compound, space group, case, functional, remark, result
ordered MnS0.5Te0.5, I-42d, -, r2SCAN meta-GGA, not the ground state, elastic constant C44 21.85 GPa; largest spin moment on one atom 4.485 μB; Poisson's ratio (Hill average) 0.372; longitudinal speed of sound in a polycrystal 4.193 km/s; transverse speed of sound in a polycrystal 1.896 km/s; elastic Debye temperature 212.2 K
CoSr2Ge, R3m, -, r2SCAN meta-GGA, "doubtful: differences from other cells or methods may come from unequal k-meshes, smearings or other settings", elastic constant C44 3.36 GPa
Sn3Pb3S2Se4, P-3m1, -, r2SCAN meta-GGA, -, elastic constant C44 46.60 GPa; Poisson's ratio (Hill average) 0.260; longitudinal speed of sound in a polycrystal 3.715 km/s; transverse speed of sound in a polycrystal 2.117 km/s; elastic Debye temperature 232.2 K
Pb5STe4, R-3m, -, GFN1-xTB (tight binding), -, elastic constant C44 115.8 GPa; Poisson's ratio (Hill average) 0.288; longitudinal speed of sound in a polycrystal 4.253 km/s; transverse speed of sound in a polycrystal 2.319 km/s; elastic Debye temperature 252.0 K
Ga2AgTa, P4/mmm, in the TaCuGa2 lattice, PET-OMat-S (machine-learned potential), -, elastic constant C44 96.06 GPa; Poisson's ratio (Hill average) 0.317; longitudinal speed of sound in a polycrystal 5.333 km/s; transverse speed of sound in a polycrystal 2.759 km/s; elastic Debye temperature 372.9 K
Al2CrNb3B2, P3m1, -, PET-OMat-S (machine-learned potential), -, elastic constant C44 127.8 GPa; Poisson's ratio (Hill average) 0.234; longitudinal speed of sound in a polycrystal 6.832 km/s; transverse speed of sound in a polycrystal 4.025 km/s; elastic Debye temperature 544.4 K
Ta2TiCo9, R3m, -, MACE-MPA-0 (machine-learned potential), -, elastic constant C44 77.92 GPa; Poisson's ratio (Hill average) 0.313; longitudinal speed of sound in a polycrystal 5.668 km/s; transverse speed of sound in a polycrystal 2.957 km/s; elastic Debye temperature 429.4 K
Ir5Ru4, I4/mmm, -, SevenNet-l3i5 (machine-learned potential), -, elastic constant C44 169.9 GPa; Poisson's ratio (Hill average) 0.342; longitudinal speed of sound in a polycrystal 5.385 km/s; transverse speed of sound in a polycrystal 2.640 km/s; elastic Debye temperature 364.3 K
CaBeZn2S4, I-42m, -, PET-OMat-S (machine-learned potential), -, elastic constant C44 32.11 GPa; Poisson's ratio (Hill average) 0.352; longitudinal speed of sound in a polycrystal 5.253 km/s; transverse speed of sound in a polycrystal 2.507 km/s; elastic Debye temperature 306.4 K
ZrPbIn2O6, R3, -, SevenNet-l3i5+D3(BJ) (machine-learned potential), -, elastic constant C44 39.78 GPa; Poisson's ratio (Hill average) 0.347; longitudinal speed of sound in a polycrystal 5.007 km/s; transverse speed of sound in a polycrystal 2.424 km/s; elastic Debye temperature 335.9 K
GaCo3Hf2, R-3m, -, MACE-MPA-0 (machine-learned potential), -, elastic constant C44 54.09 GPa; Poisson's ratio (Hill average) 0.335; longitudinal speed of sound in a polycrystal 4.710 km/s; transverse speed of sound in a polycrystal 2.344 km/s; elastic Debye temperature 324.5 K
Co3Mn2Si, P6_3/mmc, -, PET-OMat-S (machine-learned potential), -, elastic constant C44 58.23 GPa; Poisson's ratio (Hill average) 0.311; longitudinal speed of sound in a polycrystal 5.244 km/s; transverse speed of sound in a polycrystal 2.746 km/s; elastic Debye temperature 400.5 K